Calculated properties

one additional F atom incorporated in an amorphous TiSi matrix, averaged over supercells, no ZPE correction | DFT (r2SCAN) (remark: not checked against measurements; a site's energy may be too low, if the glass itself settled; a most stable site has a host atom moved to another place, and a lower one may have been missed; a learned potential made the glass) | energy change per atom on dissolving from F2 gas into the most stable site: -3.31 eV
one additional N atom incorporated in an amorphous Ta4N5 matrix, in one cell, at the most stable site, with nearby atoms Ta 1.98, Ta 2.04, Ta 2.26, Ta 2.27, Ta 2.33 Å away, without zero-point energy | PBEsol on rescaled r²SCAN geometries (remark: not checked against measurements; a learned potential made the glass) | energy change per atom on dissolving from N2 gas into the most stable site: -2.01 eV
one additional O atom incorporated in an amorphous W36Si14N50 matrix, in one cell, at the most stable site, with nearby atoms Si 1.63, W 2.02, W 2.21 Å away, without zero-point energy | DFT (r2SCAN) (remark: not checked against measurements; a learned potential made the glass) | solution energy E_sol at the lowest-energy site (per atom, referenced to triplet O2 gas): -4.37 eV
one additional Cl atom incorporated in an amorphous MoN matrix, in one cell, at the most stable site, with nearby atoms Mo 2.38, Mo 2.41, Mo 2.49, N 2.61, N 2.71 Å away, without zero-point energy | PBEsol on rescaled r²SCAN geometries (remark: not checked against measurements; the glass itself settled at a site, which makes this unsure; a most stable site has a host atom moved to another place, and a lower one may have been missed; a learned potential made the glass) | energy change per atom on dissolving from Cl2 gas into the most stable site: -0.98 eV